Calculated properties

PBEsol gives Tl3AsSe2S in Cm (-1.6% uniaxial strain along [001]) an electron effective mass of 0.44 m_0.

PBEsol predicts that monoclinic Ti2PbBaO6 in Pm, no. 6 (-1.5% equibiaxial strain in (001)) has an electron effective mass of 0.71 m_0.

SCAN predicts that ZrTi3O8 in P2 (+1.6% uniaxial strain along [001], other dimensions held) (remark: doubtful) has an electron effective mass of 4.36 m_0.

PBE gives monoclinic HgCdSTe in P2, no. 3 (+3% equibiaxial strain in (100)) an electron effective mass of 0.20 m_0.

PBEsol gives rhombohedral Sn2RbAs3O12 in R-3, no. 148 (cell parameters taken from RbSn2P3O12) an electron effective mass of 0.41 m_0.

PBE gives monoclinic ordered In0.5Al0.5N in Cm, no. 8 (under uniaxial strain of +1.2% in the [010] direction) an electron effective mass of 0.16 m_0.

r2SCAN gives orthorhombic ordered Sc0.5In0.5N in Pmn2_1, no. 31 (under uniaxial strain of +1.6% in the [001] direction) an electron effective mass of 0.34 m_0.

AM05 predicts that Ba2TiZrO6 in P4/mmm has an electron effective mass of 0.60 m_0.

PBE gives triclinic Li3Te4SbO12 in P1, no. 1 an electron effective mass of 1.08 m_0.

PBE predicts that trigonal ordered Ga0.5Al0.5As in P3m1, no. 156 has an electron effective mass of 0.06 m_0.

PBE predicts that CsLiClBr in R3m (at 1.5 GPa) has an electron effective mass of 0.43 m_0.

rev-vdW-DF2 predicts that GeBi4Te7 in P-3m1 (+3.6% uniaxial strain along [11-20]) (remark: doubtful: the gap is so narrow that the bands may be inverted) has an electron effective mass of 0.11 m_0. As measured, GeBi4Te7 (P-3m1) has an electron mass of 0.27 m_e (conductivity mass, strongly degenerate n-type, reflectivity).

LDA gives hexagonal MoWS2Se2 in P-6m2, no. 187 an electron effective mass of 0.49 m_0.

r2SCAN gives monoclinic NbTaAl2O8 in C2, no. 5 an electron effective mass of 3.49 m_0.

PBEsol predicts that cubic PbCdCs2Cl6 in Fm-3m, no. 225 has an electron effective mass of 0.33 m_0.

PBEsol gives orthorhombic ordered Sn0.2Si0.8C in Imm2, no. 44 (+0.5% equibiaxial strain in (001)) (remark: doubtful) an electron effective mass of 0.29 m_0.

LAK gives GeSiO4 in P312 an electron effective mass of 0.53 m_0.

LDA gives MoSeTe in P63mc an electron effective mass of 0.49 m_0.

PBE gives rhombohedral GaInSc2O6 in R3, no. 146 (+1% equibiaxial strain in (0001)) an electron effective mass of 0.43 m_0.

WC predicts that orthorhombic TiSrO3 in Amm2, no. 38 (cell parameters taken from BaTiO3) has an electron effective mass of 0.90 m_0. When TiSrO3 (Pm-3m) is measured, the electron mass is 1.3 m_e (density-of-states, degenerate n-type, Schottky barrier tunnelling).

BLYP gives hexagonal HfBaSi3O9 in P-6c2, no. 188 (+1.6% equibiaxial strain in (0001)) an electron effective mass of 0.66 m_0.

PBEsol predicts that Sn6SiO8 in P63mc (-1.6% biaxial strain in the (0001) plane) has an electron effective mass of 0.33 m_0.

PBEsol predicts that RbMnSb in P4/nmm (remark: doubtful) has an electron effective mass of 1.50 m_0.

RPBE gives orthorhombic Zr2PbCaO6 in Amm2, no. 38 (pressure: 8 GPa) (remark: doubtful) an electron effective mass of 0.86 m_0.